Calculated properties

| crystal | symmetry | case | method | remark | result |
|---|---|---|---|---|---|
| monoclinic Mg2SnSiO6 | Cm | - | GGA-PBE | doubtful | harmonic average of the effective mass of holes over crystal directions 1.785 mₑ |
| monoclinic CoNiO2 | P2/m | under biaxial strain of +2.4% in the (001) plane | GGA-PBEsol | - | net magnetization 0.00 μB/atom |